Computed values

crystal; space group; case; method; remark; result
Ca2RhZn3; -; thin film exposing the (10-10) face, about 9 Å thick (on the ordered crystal's own axes), with Y for the outermost Ca; r2SCAN meta-GGA; -; density of states within about 0.2 eV of the Fermi level 0.677 states/eV per atom
BaHfAs2; R-3m, rhombohedral; -; DFT-LDA; -; "density of states within about 0.2 eV of the Fermi level 0.187 states/eV per atom; mean Fermi velocity 5.650 10⁵ m/s"
BaCuSn(010) slab; C2/m, monoclinic; 4.4 Å film; DFT (PBEsol); -; density of states within about 0.2 eV of the Fermi level 0.646 states/eV per atom
RuCu5; C2/m, monoclinic; -; DFT (PBEsol); -; "density of states within about 0.2 eV of the Fermi level 0.485 states/eV per atom; shear modulus (Hill average) 68.01 GPa; Young's modulus (Hill average) 182.4 GPa; Poisson's ratio (Hill average) 0.341; longitudinal speed of sound in a polycrystal 5.351 km/s; transverse speed of sound in a polycrystal 2.627 km/s"
Sc2Cu2In; P4/mbm; -; WC; -; density of states within about 0.2 eV of the Fermi level 0.774 states/eV per atom
NiAuZn3(010) slab; P21/m, monoclinic; 3.7 Å film; HSE06 hybrid DFT; -; density of states within about 0.2 eV of the Fermi level 0.342 states/eV per atom
Mg2PdAl; P63/mmc; -; r2SCAN+D3(BJ)-ATM; -; density of states within about 0.2 eV of the Fermi level 0.302 states/eV per atom
FeZn2(110) slab; I4/mmm, tetragonal; 9.1 Å film; DFT-LDA; -; "density of states within about 0.2 eV of the Fermi level 0.587 states/eV per atom; largest spin moment on one atom 2.628 μB"
ScTiNi(001) slab; Pnma, orthorhombic; 11.0 Å film; vdW-DF2; -; density of states within about 0.2 eV of the Fermi level 1.233 states/eV per atom
Sr6GeN2; C2/m, monoclinic; -; rev-vdW-DF2; -; density of states within about 0.2 eV of the Fermi level 0.560 states/eV per atom
NiCu2Zn3(110) slab; P4/mmm, tetragonal; 5.6 Å film; MS1; doubtful; density of states within about 0.2 eV of the Fermi level 0.410 states/eV per atom
La3Ni4Si2(110) slab; C2/m, monoclinic; 14.9 Å film; r2SCAN meta-GGA; -; density of states within about 0.2 eV of the Fermi level 0.750 states/eV per atom